First-principles data

Crystal & Space group & Theory & Remark & Result \\
\hline
Mg2HgTe3 & Cc & DFT-r2SCAN & without LO-TO splitting & highest phonon wavenumber at q = 0 (without LO–TO splitting) 263 cm-1 \\
GdB & Cmcm & DFT-r2SCAN & - & formation energy -0.42 eV per atom \\
LaCuSi (11-24) & P63/mmc & DFT-PBEsol & - & vacuum work function 3.28 eV \\
orthorhombic MgGeN2 & Pna21 & DFT-HSE06 & - & aa component of the lattice thermal conductivity tensor at room temperature (phonon Boltzmann equation, DFT-HSE06) 64.18 W/(m K); HSE06-BTE κ_l ∥ b at room temperature 67.29 W/(m K); HSE06 lattice thermal conductivity κ_lat in the c direction at room temperature from the phonon Boltzmann equation 69.51 W/(m K); phonon mean free path at 50% cumulative lattice thermal conductivity at room temperature (BTE, HSE06) 292.8 nm; average isotopically pure lattice thermal conductivity at room temperature (BTE, HSE06) 73.89 W/(m K); HSE06-BTE ratio of four-phonon to total scattering for heat-conducting modes at room temperature 1.8 % \\